Computed values

formula & symmetry & case & method & remark & result \\
\hline
the reaction SiHCl3* → SiCl3* + H* on Si-terminated CoSi2(111) precovered with 3.4 (EtCp) per nm² & - & 1.49 nm² cell & rev-vdW-DF2 & this method missed its lab check on clean surfaces' barriers; the layer has a lower arrangement that the search missed; the barrier may be too high, as the path starts above the reactants' lowest state; the layer rearranges into a higher form than its reference, and a lower one may exist; the barrier may be too low, as DFT didn't follow the whole path & Ea from the adsorbed reactant 2.26 eV; TS energy vs. gas-phase reactant 1.84 eV \\
4H-SiC & P63mc & Mg on Si's site next to P on C's site, 4H polytype, charge +2, spin 3/2, on the quasi-cubic site of C and the quasi-cubic site of Si, about C3v symmetry, nucleus: C with 4 Si at 1.93 to 1.97 Å and 1 Mg at 2.36 Å, 3.15 Å from the atom with the most spin & DD-PBE0 on HSE06 geometries & - & carbon-13 contact hyperfine coupling 9.18 MHz; dipolar ¹³C hyperfine coupling constant T (A∥ = a_iso + 2T) -0.75 MHz; ∫(ρ↑ − ρ↓) dV over the atom's Voronoi cell 0.061 electrons \\
solution-phase oxidation by ClO⁻ of the Si–Ge linkage in Si(OH)3–GeH3 (a cluster mimicking SiGe, with water as solvent) & - & 3 further explicit waters, etchant at 1 mol/L, one-step oxidation & LC-ωPBE-D3(BJ)/SMD//B3LYP-D4 & this method missed its lab check; the change with temperature is unreliable; only the oxidant's O transfer was searched, and its Cl transfer may be much faster; ωB97M-V's barriers for Ge and SiGe are far above those from measured etch rates & log10(k_Eyring/s⁻¹) per bond at 80 °C with 1 mol/L etchant 4.5 \\
an O vacancy with added NH near the interface of amorphous SiO2 on amorphous InGaZnO4 (model 2) & - & 1.3 Å into the amorphous InGaZnO4 from interface 2 & r2SCAN & one site in one model; one charge is only metastable; the glass itself may hold the carrier; the passivant doesn't stay bonded at the defect; the defect moves or rebonds away from this site; a nearby site is lower; a lower state of another sort isn't counted; includes a wider rearrangement of the stack; an unsure charge correction; the same calculation in HSE06 missed its lab check & E(+4/+3) − EV, with EV of amorphous InGaZnO4 1.93 eV \\
SiFI3 adsorbed on Si-terminated Mo5Si3(110) & - & - & optB88-vdW//rev-vdW-DF2 & the same calculation in rev-vdW-DF2 missed its lab check on binding energies & adsorption free energy in the harmonic approximation at 200 °C and 10 Pa 0.47 eV; adsorption free energy in the harmonic approximation at 300 °C and 10 Pa 0.73 eV; adsorption free energy in the harmonic approximation at 400 °C and 10 Pa 0.99 eV \\
the reaction cyclo[CH(SiCl2)CHCHCHCH]* → cyclo[CH(SiCl)CHCHCHCH]* + Cl* on Mo/Si-terminated tetragonal MoSi2(110) & - & - & harmonic transition-state theory on rev-vdW-DF2 & this method missed its lab check on barriers & log10 of the forward rate constant in s⁻¹ at 200 °C 12.2; log10 of the forward rate constant in s⁻¹ at 300 °C 12.3; log10 of the forward rate constant in s⁻¹ at 400 °C 12.4; common logarithm of the rate constant of the back reaction in s⁻¹ per site, at 300 °C and unit coverages 11.6 \\
monoclinic HfO2 & P21/c & Ca on Hf's site next to W on Hf's site, charge +1, spin 1/2, about C1 symmetry, nucleus: O with 2 Hf at 2.09 to 2.22 Å and 1 Ca at 2.27 Å, with the most spin & DD-PBE0 on HSE06 geometries & this charge is never the stable one & ¹⁷O A_iso -40.9 MHz; ¹⁷O anisotropic HFCC A_aniso (A∥ = A_iso + 2A_aniso) -122 MHz; oxygen-17 quadrupole coupling constant (QCC) -14.8 MHz; ∫(ρ↑ − ρ↓) dV over the atom's Voronoi cell 0.828 electrons \\
anatase-phase TiO2 (space group I41/amd) with 6.25% of the Ti atoms replaced by Sb (1.8×10²¹ cm⁻³) & - & periodic array of neutral dopants, at the undoped r2SCAN lattice, no spin-orbit coupling & TASK on r²SCAN geometries & the same calculation in HSE06 missed its lab check & optical effective mass of the conduction electrons 1.16 m_e; bare plasma energy 1.48 eV \\
the second intermediate in the aqueous cleavage of the B-N bond of B(NH2)(OH)-NHB(NH2)2 (a cluster model of boron nitride) by water (helped by H3PO4) & - & 3 further explicit waters, etchant at 1 mol/L, associative path; at this point: adduct & ωB97M-V/SMD//B3LYP-D4 & - & WBI(B–N_leaving) 0.80; intrinsic atomic orbital (IAO) charge on the B center 0.83 e; IAO charge on the leaving N -0.84 e \\
amorphous In-Ga oxide (In:Ga = 1:5) & - & O atom (bonded to 1 In and 2 Ga at 1.86 to 2.11 Å) (the lower in coupling of 2 such), defect-free, quenched sample 4 & HSE06 on r²SCAN geometries & such values missed their lab check; a learned potential made the glass & nuclear quadrupole coupling constant C_Q of ¹⁷O 4.25 MHz \\
reaction in which aqueous peracetic acid oxidizes the silicon–hydrogen bond of the Si(GeH3)3-H cluster model for SiGe & - & 3 further explicit waters, etchant at 1 mol/L, an alternative to the lowest path found, multistep oxidation & r²SCAN-D4/SMD//B3LYP-D4 & this method missed its lab check & effective activation Gibbs energy at 25 °C (maximum rise above the lowest preceding minimum, reactants included) 92.5 kJ/mol \\
Ta(110) with no preadsorbed species & - & band of the symmetric Ta-C stretch of CH bonded to two C and two Ta (the lower in wavenumber of 2 such; 2 modes per cell) at the reacting site after the step RuCp2 → Ru(C5H5)* + C5H5*, 1.2 nm² cell & r²SCAN+rVV10 & the product may have lower forms & mean bond length ⟨r⟩ of the stretching bonds 2.418 Å; Cartesian IFC between the bonded atoms in the bond direction 3.1 eV/Å²; portion of the band attributable to the stated motion 57 % \\
alpha-alumina & - & carbon substituting for oxygen paired with the hydrogen interstitial, net spin 1 μB at charge 0 and 0 μB at charge -1 & HISS + one-dimensional multiphonon theory with HSE06 coupling & from an extrapolated curve; other routes probably dominate; depends on where the coupling is taken; such values missed their lab check badly, and real capture can be far faster & direct NMP hole capture cross section, 300 K, charge state -1 1.3e-23 cm² \\
hexagonal lanthanum oxide & - & fluorine substituting for oxygen paired with a lanthanum monovacancy, charge -3, spin 1/2, on the O site with 4 La at a mean 2.39 Å, about Cs symmetry & PBEsol on HSE06 geometries & - & N↑ − N↓ summed over all F atoms 0.05 electrons; N↑ − N↓ summed over all La atoms 0.55 electrons; N↑ − N↓ summed over all O atoms 0.40 electrons \\
[Pb(C2H7NO)(H2O)3]²⁺ + C2H7NO ⇌ [Pb(C2H7NO)2(H2O)2]²⁺ + H2O in water & - & ligand, in any protonation state: ethanolamine & ωB97M-V/SMD//B3LYP-D4 with 12 explicit outer waters & this method missed its lab check; the method's mean absolute error on like measurements is 2.5 log units; a structure keeps a stray imaginary mode & binding constant expressed as log10 K at 25 °C 2.9; standard reaction free energy ΔG° at 25 °C -16.7 kJ/mol \\
a-In–Ga–Zn–O with cation ratio In:Ga:Zn = 1:1:4 & - & Zn atom (bonded to 4 O; 3.31 Å from the defect) at an O vacancy with one H 3.4 Å away (charge -1; as H on metal; the missing O was bonded to 1 Ga and 2 Zn; the metals nearest to the vacant site are Zn at 1.6 Å, Zn at 1.7 Å, Zn at 2.1 Å, Zn at 2.2 Å and Zn at 3.3 Å) & HSE06 on r²SCAN geometries & such values missed their lab check; a learned potential made the glass; it may ionize in a larger cell; metals trap two of the electrons, and in HSE06 such forms are almost never as stable as charge +1; includes a lasting rearrangement of the glass & ⁶⁷Zn quadrupolar coupling constant C_Q 21.2 MHz \\
short-circuited W(110)/Pca2_1-Hf0.5Zr0.5O2(001)/W(110) heterostructure & - & 8 cation planes thick, ordered alloy, bcc W strained to fit the film, abrupt single-domain model, polarization counted from cubic fluorite, with Nb in place of the metal of the electrode's first plane at its top interface, polarized toward the top interface & HSE06 band edges on the r²SCAN+rVV10 line-up & this method missed its lab check & n-type Schottky barrier with polarisation pointing away from the interface 1.88 eV; n-type Schottky barrier with polarisation pointing towards the interface 1.62 eV; p-type SBH (polarization away from the interface) 3.90 eV; Schottky barrier for holes ΦBp (P toward the contact) 4.16 eV \\
GaSb (110) surface, otherwise clean & - & reaction PH2* + H* → PH* + H2(g) (elimination from an adsorbed fragment; the group's H leaves with the other site's H) at two bonded surface atoms (Ga-PH2 and Sb-H), 1.58 nm² cell & rev-vdW-DF2//r²SCAN+rVV10 & not checked against measurements & reaction energy ΔEr to the isolated products 0.33 eV; reaction energy to the adsorbed products, before desorption 0.29 eV; energy needed to release the adsorbed product into the gas phase 0.04 eV \\
TiN(111), with a full layer of NH in the places of the next N & - & surface N atom (bonded to 3 Ti, and to Ta of the adsorbate; 0.2 Å above the adsorbate-free surface's top heavy atom) beside the adsorbed product of the step N-H* + Ta(NMe2)5 → N-Ta(NMe2)4* + HNMe2, coverage 1.08 per nm² & r²SCAN ΔSCF on r²SCAN+rVV10 geometries & its lab check passed, but had no case like this; an idealized termination; the product may have lower forms & N 1s core-level binding energy relative to EF (calibrated against one experimental peak) 396.46 eV; N 1s CLS relative to the substrate component -0.76 eV; initial-state term of ΔEB(N 1s) relative to the substrate line -0.91 eV; screening component of the substrate-referenced nitrogen 1s binding-energy shift 0.15 eV \\
gaseous Hf(NEtMe) & - & name: (ethylmethylamido)hafnium & binary-encounter-Bethe (BEB) theory on G0W0 levels//ωB97X-D3(BJ) & not checked against measurements & Maxwellian-averaged ionization rate coefficient at an electron temperature of 2 eV 3.6e-15 m³/s; Maxwellian-averaged ionization rate coefficient at an electron temperature of 3 eV 1.5e-14 m³/s; Maxwellian-averaged ionization rate coefficient at an electron temperature of 5 eV 5.4e-14 m³/s; Maxwellian-averaged ionization rate coefficient at an electron temperature of 10 eV 1.8e-13 m³/s \\
Ti-N cleavage by F⁻(aq) in Ti(OH)3-NHTi(OH)3 (oxidized Ti nitride surface, cluster model) & - & 3 further explicit waters, etchant at 1 mol/L, a path on which the metal first binds the new group & ωB97M-V/SMD//B3LYP-D4 & this method missed its lab check; includes the metal's uptake of water; the metal may hold too few waters; forms with a further bridge, which can be much lower, were left out & electronic energy of the product complex relative to the isolated reactants -183.1 kJ/mol \\
H elimination from adsorbed AlH2(acac), giving adsorbed AlH(acac) and H, on Co(0001) & - & acac: acetylacetonate & RPBE//rev-vdW-DF2 & this method puts whole depositions too far uphill & reaction energy with each species adsorbed separately -1.82 eV \\
a shorted capacitor of wurtzite Al0.67Sc0.33N (0001) between Ti-ended TiN(111) electrodes & - & 8 cation planes thick, ordered alloy with zigzag chains of the rarer cation, rock-salt TiN strained to fit the film, abrupt single-domain model, with W in place of the metal of the electrode's first plane at its top interface, polarized away from the top interface & HSE06 band edges on the r²SCAN+rVV10 line-up & this method missed its lab check; the electrode is strained by up to 5.6%; an electrode reconstructed & n-type Schottky barrier with polarisation pointing away from the interface 1.08 eV; n-type Schottky barrier with polarisation pointing towards the interface 2.06 eV; p-type SBH (polarization away from the interface) 3.23 eV; Schottky barrier for holes ΦBp (P toward the contact) 2.25 eV \\
amorphous oxide of In and Ga in the atomic ratio 1:2 & - & O atom (bonded to 2 In and 2 Ga at 1.92 to 2.29 Å), defect-free, quenched sample 7 & HSE06 on r²SCAN geometries & such values missed their lab check; a learned potential made the glass & nuclear quadrupole coupling constant C_Q of ¹⁷O 1.49 MHz \\
1.5 S-for-O substitutions per nm² on initially bare bixbyite Y2O3(111) & - & 1.94 nm² cell & r²SCAN+rVV10 & from a provisional projection & initial-state average ICOHP of the back bonds to O left unbroken, for surface Y that gains 1 added S neighbors -3.72 eV; ⟨ICOHP⟩ of intact Y–O backbonds, after modification, surface Y with 1 added S -3.85 eV \\
vitreous As2Se3 & - & reaction As-Se + HF → As-F + H-Se of one molecule with one As-Se bond, at one 2.41 Å bond picked for a low transition state, with the attacked As bonded to 3 Se, and the leaving Se to 2 As at an angle of 89° to the bond, in the product & r²SCAN+rVV10 & a learned potential made the glass & Bader charge on As at the site of attack 0.98 e; QTAIM charge of the leaving Se atom -0.08 e; net Bader charge on the reacting molecule's F -0.70 e; Bader charge on the transferred H atom -0.02 e \\
vacant O site in amorphous In–Ta oxide (In:Ta = 5:1) & - & mean over sites & DD-PBE0 + transition-state theory with r²SCAN prefactors & a learned potential made the glass; not checked against measurements; leaves out hops that are too fast for the theory, which lowers the mean & log₁₀ Γv (Γv in s⁻¹), minimum-barrier vacancy hop, charge +2, T = 100 °C 3.7; log₁₀ Γv (Γv in s⁻¹), minimum-barrier vacancy hop, charge +2, T = 250 °C 6.4; log₁₀ Γv (Γv in s⁻¹), minimum-barrier vacancy hop, charge +2, T = 400 °C 7.3 \\
Nb in place of one Rh atom 0.7 Å below the stepped Rh(211) surface & - & - & rev-vdW-DF2 & - & height of Nb relative to the top atomic plane of the clean surface -0.68 Å; off-center displacement of Nb 0.06 Å; nearest-neighbor Nb–Rh distance 2.60 Å; Bader charge of the niobium atom 1.31 e; largest atomic displacement in the host lattice 0.05 Å \\
PH3 adsorption complex on hydroxylated m-ZrO2(-111) (2.3 terminal OH/nm², 2.3 bridging OH/nm², 2.3 H2O/nm²) & - & coverage 0.75 per nm², intact & r²SCAN+rVV10 & - & shortest P-Zr bond length between adsorbate and surface 2.91 Å; maximum adsorption-induced P–H bond length change -0.009 Å \\
a 6-atom Mn cluster on Mo(110) & - & lowest heaped or upright form & r²SCAN+rVV10 & - & minimum Mn–Mn distance within the cluster 2.49 Å; d_min to surface Mo 2.54 Å; Bader charge transfer from the cluster to the support (positive when the cluster loses electrons) 0.72 e; net spin magnetisation of the cluster by Hirshfeld partitioning 7.6 μB; metal–support adhesion energy of the whole cluster, with the free cluster held in its adsorbed shape (positive if bound) 13.58 eV \\
BaF2 bulk & Fm-3m & etch reaction BaF2(s) + HCOOH(g) → BaF(HCOO)(g) + HF(g) & HSE06-D3(BJ)//r²SCAN+rVV10 & only r2SCAN+rVV10 has a lab check's verdict & total reaction energy per atom removed 3.74 eV \\
beta-Si3N4 & P63/m & Hf on Si's site next to P on Si's site, charge +1, atom: P with 4 N at 1.60 to 1.66 Å, part of the defect & r²SCAN ΔSCF & such values missed their lab check, which had only other elements & P 2p core-level shift with respect to P_Si in the +1 charge state -0.24 eV; initial-state term of ΔEB(P 2p) (reference: P on the Si site, defect charge +1) -0.26 eV; final-state contribution to the P 2p core-level shift relative to P on the Si site in charge state +1 0.02 eV \\